Simulation summary

Q: What does harmonic transition-state theory on RPBE//rev-vdW-DF2 give for the dissociation of adsorbed CH3OH into adsorbed CH3O and H on CH2CHCH2-precovered Mo(110) (2.7 CH2CHCH2 per nm²) (1.12 nm² surface supercell) (remark: any barrier to entering the layer is left out)?
A: The log10 of the reactive sticking probability at 300 °C, assuming no blocking by the layer is -6.0.

Q: What does harmonic transition-state theory on optB88-vdW//rev-vdW-DF2 give for BH3* → BH2* + H* on Ru(0001) precovered with 11.8 F/nm² (1.02 nm² surface supercell) (remark: the same calculation in rev-vdW-DF2 missed its lab check on clean surfaces' barriers; the barrier may be too high, as the path starts above the reactants' lowest state; any barrier to entering the layer is left out)?
A: The log10 of the reactive sticking probability at 300 °C, assuming no blocking by the layer is -2.6.

Task: estimate the harmonic transition-state theory on rev-vdW-DF2 result for the reaction Rh(cod)(Cp)* → Rh(cyclo[CCHCHCHCH])(cod)* + H* on Rh(111) precovered with 5.1 O per nm² (1.57 nm² cell, cod: 1,5-cyclooctadiene) (remark: this method missed its lab check on clean surfaces' barriers; the barrier may be too high, as the path starts above the reactants' lowest state; any barrier to entering the layer is left out; may be too fast, as any rise to the separated fragments isn't counted).
Answer: log10 of the reactive sticking probability at 300 °C, assuming no blocking by the layer 0.0